Calculated properties

Zn2TeS in No. 160 by HSE06+D3 → computed minimum direct band gap 1.31 eV, crystal density 5.18 g/cm3, formation energy ΔEcp relative to the most competing phases 78 meV/atom
K3BiAs6Se12 in No. 147 by hybrid DFT (HSE06) → computed minimum direct band gap 2.08 eV
Sc4O4SeS2 in Amm2 by hybrid DFT (HSE06) → computed minimum direct band gap 2.20 eV
pyrochlore Lu2Ru2O7 by hybrid DFT (HSE06) → computed minimum direct band gap 1.77 eV, computed band gap including spin-orbit coupling 1.57 eV
Cu2SiTe3 in No. 9 by hybrid DFT (HSE06) → computed minimum direct band gap 0.97 eV
HfZr2Se6 in No. 164 by hybrid DFT (HSE06) → computed minimum direct band gap 1.78 eV
rocksalt strontium oxide in No. 225 by hybrid DFT (HSE06) → computed minimum direct band gap 4.88 eV, computed band gap including spin-orbit coupling 4.77 eV, crystal density 5.03 g/cm3, formation energy ΔEcp relative to the most competing phases -777 meV/atom; vs experimental value: smallest direct gap = 5.79 eV (NaCl type, single crystal, 2 K, direct gap at X point), band gap = 5.9 eV (rock-salt), density = 5.1 g/cm³ (cubic, 298 K)
Rb2SnO2 in No. 19 by hybrid DFT (HSE06) → computed minimum direct band gap 3.08 eV
LuGaO3 in No. 185 by hybrid DFT (HSE06) → computed minimum direct band gap 4.60 eV, crystal density 8.19 g/cm3, formation energy ΔEcp relative to the most competing phases 14 meV/atom; vs experimental value: LuGaO3 (phase not stated): density = 8.8 g/cm³
Bi2Fe2In2O9 in Pbam by r2SCAN+U → computed minimum direct band gap 2.71 eV
ScVCl6 in P-31c by hybrid DFT (HSE06) → computed minimum direct band gap 3.01 eV
Li5NCl2 in No. 166 by hybrid DFT (HSE06) → computed minimum direct band gap 3.17 eV
ScSb3Te6 in No. 11 by HSE06+D3 → computed minimum direct band gap 0.63 eV, crystal density 6.57 g/cm3
Sc4In2O9 in No. 2 by hybrid DFT (HSE06) → computed minimum direct band gap 5.12 eV
InAl2P3 in Imm2 by r2SCANh → computed minimum direct band gap 2.44 eV, computed band gap including spin-orbit coupling 2.30 eV, crystal density 3.29 g/cm3, formation energy ΔEcp relative to the most competing phases 6 meV/atom
TlBrCl in No. 42 by HSEsol → computed minimum direct band gap 3.55 eV, computed band gap including spin-orbit coupling 2.98 eV, crystal density 5.00 g/cm3, formation energy ΔEcp relative to the most competing phases 11 meV/atom